Calculated properties

4H-SiC, substitutional arsenic on the silicon site paired with substitutional magnesium on the silicon site (AsSi–MgSi), 4H polytype, charge 0, spin 1/2, on the quasi-cubic site of Si and the quasi-cubic site of Si, about C1 symmetry, nucleus: C with 4 Si at 1.88 to 1.90 Å, 2.87 Å from the atom with the most spin, the higher in isotropic coupling's size of 2 such by hybrid DFT (HSE06) => ¹³C hyperfine tensor eigenvalue with the smallest absolute value 10.3 MHz, ¹³C hyperfine tensor eigenvalue with the second-largest absolute value 10.5 MHz, largest-magnitude principal value of the ¹³C hyperfine tensor 29.9 MHz, core-polarization contribution to the ¹³C isotropic hyperfine coupling constant -6.89 MHz